Simulation summary

compound	symmetry	case	method	remark	substitution energy [eV]
TiAuAl	#216	lead substitutional on aluminum, 1 out of 8	BLYP	doubtful: it includes the strain energy of another functional's geometry	2.05
Ba2IrO4	#139	fluorine substitutional on oxygen (next to 1 Ir), 1 out of 20	DFT (PBEsol)	-	-1.28
L12 Pd3Sn	#221	manganese substitutional on tin, 1 out of 8	r²SCAN+rVV10	-	0.77
Mg2Zn6S5Se3	P3m1	Hg substituting for Zn (site 3 of 6), 1 in 18	SevenNet-0 (machine-learned potential)	-	1.29
ordered LaIn1.5Al0.5	#69	zirconium substitutional on lanthanum (14-fold site), 1 out of 12	BEEF-vdW	doubtful: it includes the strain energy of another functional's geometry	1.45
HfCo2NiSi5	#156	gallium substitutional on silicon (site 5 of 5), 1 out of 20	rev-vdW-DF2	doubtful: it includes the strain energy of another functional's geometry	0.16
ordered InSe0.125S0.875	#6	phosphorus substitutional on sulfur (site 1 of 7), 1 out of 14	PET-MAD-S 1.6+D3(BJ) (machine-learned potential)	-	1.76
SiO2	#122	platinum substitutional on silicon, 1 out of 16	DFT (PBEsol)	-	10.76
Ta2VRh	P42/mmc	Sc substituting for Ta, 1 in 16	r²SCAN+SOC	doubtful: it includes the strain energy of another functional's geometry	0.36
ordered Hf0.125Zr0.875N	#12	selenium substitutional on nitrogen (site 4 of 4), 1 out of 24	SevenNet-l3i5 (machine-learned potential)	-	3.25
Ba4Ta2O9	#176	bromine substitutional on oxygen (4-fold site), 1 out of 18	r²SCAN+rVV10	-	3.04
BaSr3Sb2O	#107	fluorine substitutional on oxygen, 1 out of 5	hybrid DFT (HSE06)	-	0.20
ScOF	#70	magnesium substitutional on scandium, 1 out of 8	r²SCAN+D3(BJ)	-	5.35
Ti5Ir3	P4/mmm	Mg substituting for Ti (site 3 of 3), 1 in 20	OFR2	doubtful: it includes the strain energy of another functional's geometry	1.35
SrFe2OSe2	#59	sulfur substitutional on selenium, 1 out of 8	DFT (r2SCAN)	not the ground state	-0.38
SrIr2P2	#145	iron substitutional on iridium (site 1 of 2), 1 out of 18	hybrid DFT (HSE06)	doubtful: it includes the strain energy of another functional's geometry	1.58
ilmenite-type ZnTiO3	-	cadmium substitutional on zinc, 1 out of 8	DFT (r2SCAN)	-	0.83
Cu2ZnIn2S5	#1	silicon substitutional on indium (site 1 of 2), 1 out of 8	DFT (r2SCAN)	-	1.52
UCu2Ge2	I4/mmm	Y substituting for U, 1 in 5	DFT (r2SCAN)	doubtful: it includes the strain energy of another functional's geometry	-1.19
SnS2	#122	aluminum substitutional on tin, 1 out of 10	SCAN+rVV10	doubtful: it includes the strain energy of another functional's geometry	-0.81
MgPt5As	#123	lithium substitutional on magnesium, 1 out of 4	DFT (r2SCAN)	-	1.14
Cd3AsI3	#6	zinc substitutional on cadmium (site 3 of 3), 1 out of 12	r²SCAN+SOC	doubtful: it includes the strain energy of another functional's geometry	-0.03
Cs2UO4	I4/mmm	Nb substituting for U, 1 in 5	hybrid DFT (HSE06)	doubtful: it includes the strain energy of another functional's geometry	6.22
Y2CuAs2	#194	lutetium substitutional on yttrium, 1 out of 12	hybrid DFT (HSE06)	-	0.35